compound, symmetry, system, method, remark, result
"vacancy-compensated Be-doped Pca2₁ ZrO2, Be on 3.12% of cation sites and vacancies on 1.56% of O sites", -, "(001) film at 0% biaxial strain, one quasi-random Zr31BeO63 cell, uniform polarization reversal with oxygen crossing the cation planes, through Pbcm", r2SCAN+rVV10, this method missed its lab check; real films switch at far lower fields, "intrinsic coercive field for forward switching, from the steepest slope of the energy path 22.5 MV/cm; theoretical intrinsic coercivity from the steepest slope of the polarization-reversal path, backward 12.9 MV/cm"
antipolar orthorhombic (Pbca) Hf0.5Zr0.5O2 with Li on 6.25% of the cation sites and compensating vacancies on 4.69% of the O sites, -, "stress-free, one quasi-random Hf15Zr15Li2O61 cell", HSE06 on r2SCAN+rVV10 geometries, not checked against measurements, calculated energy gap (counting any defect levels) 5.38 eV
rutile-structured TiO2 with 1 aluminum substituted for titanium and 1 interstitially incorporated hydrogen per 8 formula units, -, "lowest arrangement found, (101) film clamped to the lattice of MoO2, space group P1", LDA, not checked against measurements; for one orientation of the dopants; the film keeps a shear from its dopants' order, in-plane lattice-mismatch strain via basal parameter a (negative if compressive) 6.06 %; strain applied to the film plane via the c lattice parameter (tension positive) -5.34 %
adsorbate-free Ru(0001), -, "band of the C-H stretch of CH3 bonded to C (the higher in wavenumber of 2 such; one mode per cell) at the reacting site after the step AlMe2(OiPr) → AlMe(OiPr)* + Me*, 1.0 nm² cell", rev-vdW-DF2, such values missed their lab check in r2SCAN+rVV10; the product may have lower forms, harmonic normal-mode frequency 2960 cm⁻¹
first transition state in the aqueous cleavage of the Ge-O bond of Ge(GeH3)(OH)2-OGeH3 (a cluster model of germanium's native oxide) by acid hydrolysis with H3O⁺, -, "3 further explicit waters, etchant at 1 mol/L, associative path; at this point: Ge-O forms and H transfer", ωB97M-V/SMD//B3LYP-D4, -, WBI(Ge–O_leaving) 0.65; IAO net charge q(Ge) of the central atom 1.31 e; IAO charge q(O) of the leaving atom -0.84 e; Wiberg bond index of the forming Ge–O bond 0.09
zinc-blende GaAs, F-43m, "Ag on Ga's site, net spin 1 μB at charge -1 and 0 μB at charge -2", DD-r2SCAN, such values missed their lab check, "vertical optical emission energy, conduction band to defect, charge -1 before capture 0.63 eV; vertical optical transition energy for electron ionization at q = -2 0.83 eV; vertical emission energy for radiative capture of a hole by the defect in charge state -2 0.52 eV; E_opt (vertical), hole photoionization to the valence band from charge -1 0.72 eV"
ordered Hf0.5Zr0.5O2, Pc, "gallium-for-hafnium substitution paired with an oxygen vacancy (Ga_Hf–V_O), polar orthorhombic phase, Hf and Zr in alternate (001) planes, charge +2, spin 1/2, on the O site with 2 Hf and 1 Zr at a mean 2.11 Å, about C1 symmetry", r2SCAN on HSE06 geometries, -, total net spin on gallium atoms -0.01 electrons; total net spin on hafnium atoms -0.01 electrons; total net spin on oxygen atoms 1.04 electrons; total net spin on zirconium atoms -0.02 electrons
amorphous indium zinc oxide with an atomic In:Zn ratio of 5:1, -, "O atom (neighbours Zn at 2.11 Å (which has 5 O), In at 2.14 Å (6 O), In at 2.16 Å (5 O), In at 2.23 Å (6 O)), defect-free, quenched sample 6, 1 eV broadening, energy scale calibrated to ZnO's measured peak", r2SCAN with half a core hole, such values missed their lab check; a learned potential made the glass, X-ray absorption onset E_onset at the O K edge (0.25 Mb criterion) 531.43 eV; spectral centroid E_c of the oxygen K-edge absorption in the range 528 to 548 eV 538.30 eV; photon energy of the 1st of 3 absorption maxima at the oxygen K edge 533.6 eV; position of the 2nd of 3 oxygen K-edge absorption peaks 537.7 eV; O K-edge absorption peak energy (3rd of 3 peaks) 543.1 eV
alpha-quartz SiO2, P3221, "Hf on Si's site next to Hf on Si's site, charge -1, spin 1/2, about C1 symmetry, nucleus: O with 1 Si at 1.58 Å and 1 Hf at 1.95 Å, 3.7 Å from the atom with the most spin", HSE06, -, "isotropic hyperfine interaction with the oxygen-17 nucleus -28.1 MHz; axial component of the ¹⁷O hyperfine tensor, (A∥ − A_iso)/2 -3.06 MHz; ¹⁷O C_Q -3.03 MHz; electric field gradient asymmetry parameter 0.23; spin density integrated over the atom's Voronoi cell 0.069 electrons; spin-up minus spin-down s occupation in the atom's PAW sphere 0.003 electrons"
"Si–Si scission by NH2O⁻(aq) at SiF2-Si in a Si(100) cluster model (edge site, H-terminated Si10 cage)", -, "3 further explicit waters, etchant at 1 mol/L, associative path", PBE0-D3(BJ)/SMD//B3LYP-D4, this method missed its lab check, "effective activation Gibbs energy at 25 °C (maximum rise above the lowest preceding minimum, reactants included) 34.4 kJ mol⁻¹; log10 of the reaction rate per bond in 1/s from the Eyring equation at 25 °C with 1 M etchant 6.8"
amorphous indium zinc oxide with an atomic In:Zn ratio of 1:2, -, "In atom (with a share of the trapped electrons; neighbours O at 2.16, 2.17, 2.22 and 2.34 Å; nearest metal Zn at 2.80 Å; 1.85 Å from the defect) at an O vacancy holding one H (charge -1; as H on metal; the missing O was bonded to 2 In and 2 Zn; nearest metals In at 1.9 Å, Zn at 2.1 Å, Zn at 2.1 Å, In at 2.2 Å and Zn at 3.5 Å)", r2SCAN ΔSCF, "not checked against measurements; a learned potential made the glass; it may ionize in a larger cell; metals trap two of the electrons, and in HSE06 such forms are almost never as stable as charge +1; without the cell's charged background, about 0.2 eV higher per unit of positive charge", "In 3d chemical shift in binding energy, referenced to the average of all In sites in the defect-free film -0.69 eV"
tetragonal (P42/nmc) Hf0.25Zr0.75O2 doped with 6.25 at.% Si (cation basis), -, "stress-free, one quasi-random Zr23Hf7Si2O64 cell", PBEsol, "the same calculation in r2SCAN+rVV10 missed its lab check; the tetragonal cell is distorted, and is tetragonal only on average", "⟨ε^S⟩, static relative permittivity 49.5; smallest principal component of the clamped static dielectric tensor 21.0; median principal value of the static relative permittivity tensor, constant strain 52.2; maximum principal static dielectric constant, strain-clamped 75.4"
"slab model of the orthorhombic Pca21 ZrO2 (011) surface (free-standing, 8 cation layers)", -, "polar axis c, with 1 × (NH2⁻ added on the positive face and H⁺ added on the negative face) per 38 Å² cell", one-shot HSE06 on r2SCAN+rVV10 orbitals and geometries, not checked against measurements; the bare film is only metastable; sensitive to the arrangement of H, "ionisation potential shift relative to the clean slab (measured from the bulk valence band maximum, averaged over the two faces) 0.35 eV"
reactant complex of the gas-phase ligand exchange Ni(tmeda)Cl2 + Al(C2H5)3 → Ni(tmeda)(C2H5)Cl + Al(C2H5)2Cl, -, triplet; tmeda: tetramethylethylenediamine, r2SCAN-D4//ωB97X-D3(BJ), not checked against measurements, relative enthalpy at 298 K (vs. separated reactants) -92.2 kJ mol⁻¹
"Si(100)-(2×1), with one Cl on each dimer atom", -, "etch step (*Ge)2(*SiCl)SiCl + Cl(g) → (*Ge)(*SiCl)SiCl2 + *Ge• (Cl• breaking the Si-Ge back bond, from the Si side; Ge in place of two of the site's Si neighbours), 1.18 nm² cell", r2SCAN+rVV10, without the halogen atom's spin-orbit coupling, ZPE contribution to the adsorption energy of the unreacted adsorbed state 0.01 eV
hexagonal AlN (aluminium nitride), P63mc, "Co on Al's site at the threading edge (a-type) dislocation, Burgers vector 1/3⟨11-20⟩, line along [0001], glide plane (1-100), core structure: 4 ring, one defect per 10.0 Å of line", r²SCAN, "this method missed its lab check in Si; the clean core has a lower form, which was corrected for", "segregation energy to the dislocation with E_F at VBM + 0.56 eV, sign chosen so that positive means attraction 1.50 eV; segregation energy to the dislocation with E_F at VBM + 3.09 eV, sign chosen so that positive means attraction 1.32 eV"
aqueous cleavage of the Ge-O bond of Ge(GeH3)3-OGeH3 (a cluster model of germanium's native oxide) by F⁻, -, "3 further explicit waters, etchant at 1 mol/L, associative path", PBE0-D3(BJ)/SMD//B3LYP-D4, "this method missed its lab check; no saddle was found, so a constrained structure stands in for it", "relative Gibbs energy of TS1 (Ge-F formation, 25 °C, separated reactants taken as zero) 69.8 kJ mol⁻¹; ΔG of TS2 vs. separated reactants (Ge–O cleavage, 25 °C) 84.0 kJ mol⁻¹"
adsorbate-free Mo(110), -, "band of the C-C stretch of CH bonded to two C, Mo and Pt (mixed with the bend of CH bonded to two C and three Mo; skeletal bend at CH bonded to two C and three Mo; the lower in wavenumber of 2 such; one mode per cell) at the reacting site after the step Pt(MeCp)Me3 → Pt(MeCp)Me2* + Me*, 1.1 nm² cell", PBEsol, "not checked against measurements; other bonds also changed, which the equation doesn't show; the product may have lower forms", I_IR per cell (E ⊥ surface) 0.3 km/mol
an extra Pt atom in amorphous WSi2, -, "relaxed from the largest voids, mean over sites", r²SCAN, not checked against measurements; a learned potential made the glass, insertion energy relative to bulk Pt -1.39 eV
I loss from TaI5* to give TaI4* and I* on the Si-terminated (10-12) facet of TaSi2 already carrying 13.8 H adatoms per nm², -, 1.53 nm² cell, harmonic transition-state theory on r2SCAN+rVV10//rev-vdW-DF2, "the same calculation in rev-vdW-DF2 missed its lab check on clean surfaces' barriers; the surface itself rearranges; the layer rearranges into a higher form than its reference, and a lower one may exist; may be too fast, as any rise to the separated fragments isn't counted", "log10 of the forward rate coefficient in s⁻¹ at 200 °C 3.0; log10 of the forward rate coefficient in s⁻¹ at 300 °C 4.5; log10 of the forward rate coefficient in s⁻¹ at 400 °C 5.6; log10(s_r) at 300 °C, with s_r the reactive sticking coefficient without blocking by the layer -2.0"
"interfacial Pt in the Cu(111)/Ta-TaN(0001) coincidence interface (Ta-terminated TaN, WC structure type)", -, "one solute atom per 0.66 nm², matched at 4:3 surface cells, rotated by 30°, TaN strained by -0.6% and -0.6%", r²SCAN, "not checked against measurements; an idealized interface, with no sites tried inside the TaN; the host has moments that may be an artifact; the conductor would break within itself first", solute segregation energy to the free Cu fracture surface relative to a substitutional site in bulk Cu (negative if bound) -0.17 eV
ZrO2 in the monoclinic P21/c phase with cation-site fractions of 3.12% Y and 3.12% Gd and a compensating O-site vacancy fraction of 1.56%, -, "stress-free, one quasi-random Zr30YGdO63 cell", r2SCAN+rVV10, -, effective coordination number of Y 6.8; mean bond length around Y 2.275 Å; effective coordination number of Zr 6.6; mean bond length around Zr 2.139 Å; effective coordination number of Gd 6.7; mean bond length around Gd 2.293 Å
amorphous 3:2:1 indium-gallium-zinc oxide, -, "In atom (bonded to 6 O at 2.10 to 2.26 Å), defect-free, quenched sample 7", HSE06 on r2SCAN geometries, "such values missed their lab check, which had only other elements; a learned potential made the glass", ¹¹⁵In nuclear quadrupole coupling constant (C_Q) 174 MHz
aqueous Ga-As scission with OH⁻ as the etching species (GaCl2(H2O)-AsH2 cluster for GaAs), -, "3 further explicit waters, etchant at 1 mol/L, hydrolysis", PBE0-D3(BJ)/SMD//B3LYP-D4, "this method missed its lab check; the change with temperature is unreliable; the metal has fewer neighbors than in many solids, so may react far more easily than its film; the metal may hold too few waters; ωB97M-V's barriers on metals are below measured ones", log10 of the reaction rate per bond in 1/s from the Eyring equation at 80 °C with 1 M etchant -3.0